{"compound": "HfZrO4", "space_group": "I-4m2", "method": "PET-OMat-S (machine-learned potential)", "shear modulus (VRH average) [GPa]": 51.26, "VRH Young's modulus [GPa]": 140.4, "single-crystal elastic constant C11 [GPa]": 337.8, "single-crystal elastic constant C12 [GPa]": 99.84, "single-crystal elastic constant C13 [GPa]": 132.3, "single-crystal elastic constant C33 [GPa]": 226.1}
{"compound": "Ga2PAs", "space_group": "Pm", "method": "PBEsol", "remark": "without LO-TO splitting", "highest optical phonon frequency at Γ [cm-1]": 361}
{"compound": "Pb2SSe", "space_group": "R-3m", "system": "+3% isotropic strain within the (0001) plane", "method": "PET-MAD-S 1.6 (machine-learned potential)", "strain energy per atom [meV atom⁻¹]": 10.19, "mean biaxial stress (tension positive) [GPa]": 1.932}
{"compound": "bcc In", "method": "MACE-MPA-0 (machine-learned potential)", "single-crystal elastic constant C11 [GPa]": 32.32, "single-crystal elastic constant C12 [GPa]": 33.87, "single-crystal elastic constant C44 [GPa]": 6.02}